Simulation summary

According to GGA-PBEsol, ordered Cd0.5Zn0.5Te (space group Cm) has a lattice constant a of 7.654 Å, a lattice constant b of 4.425 Å, a lattice constant c of 14.66 Å, a density of 5.793 g/cm³, a mean distance to the nearest neighbour of 2.693 Å and a mean distance from Te to its 4 nearest neighbours of 2.724 Å.
According to HSE, the (110) fluorite-type PtSn2 surface (slab thickness = 9.1 Å) has a work function of 4.47 eV.
According to SCAN+rVV10, a (11-20) film of Pt7Ni2 (about 7 Å thick ({211} on the underlying cubic axes)) (remark: doubtful) has a work function of 5.60 eV.
According to r²SCAN, the (110) ZrTiPdIn surface (space group P4mm) (slab thickness = 10.6 Å) has a work function of 4.05 eV.
At the rev-vdW-DF2 level, the (100) RbAuSeS2 surface (space group C2/c) (slab thickness = 12.1 Å) (remark: doubtful: the cells may differ in a second way, such as a distortion that only some of them made, so their differences needn't come from the stated change) shows an ionization potential of 5.05 eV.
At the GGA-PBEsol level, a neutral P vacancy (site 5 of 6) in In3GaAl2P6 (space group Pm) (cell size N_atoms = 24) (remark: doubtful: the moment doesn't fit the electron count, so bands are partly filled on this k-mesh) shows a calculated widest gap near the Fermi level of 0.262 eV and a calculated gap between filled and empty levels of 0.000 eV.
According to GGA-PBEsol, a substitutional Mg impurity at the Na site (next to 3 F and 3 O) in Na2BSO4F3 (space group P-1) (on 1 of 8 sublattice sites) has a lattice constant a of 6.725 Å, a lattice constant b of 6.626 Å, a lattice constant c of 6.678 Å, a mean distance from the doped site to its 6 nearest neighbours of 2.105 Å and a change in volume per atom of 1.808 %.
At the r²SCAN+SOC level, PtNb2S4Se2 (space group C2/m) (remark: doubtful: it includes the strain energy of another functional's geometry) shows a formation energy of -0.94 eV/atom.
According to HSEsol, the (100) surface of La6AgGa (space group I4/mmm) (5.3 Å film) has a work function of 2.91 eV.
At the PET-OMAD-S (machine-learned potential) level, ordered Sc5Sn0.5Si0.5Se4 (space group P4/m) shows a bulk modulus of 81 GPa.
At the r²SCAN+rVV10 level, the (110) CsCl-type ScIr surface (slab thickness = 11.3 Å) shows a surface energy of 2.28 J/m2.
According to HSE, the (001) Rh2Pd13 surface (space group P-1) (slab thickness = 7.6 Å) (remark: doubtful: it includes the strain energy of another functional's geometry) has a surface energy of 1.87 J/m2.